First-principles data

Task: estimate the DFT (LDA) result for CuAg4Al (Pm, No. 6) (remark: doubtful: it includes the strain energy of another functional's geometry).
Answer: energy of mixing ΔE_mix (reference states: Cu5Al and Ag5Al, both in space group P2/m) 46.91 meV atom⁻¹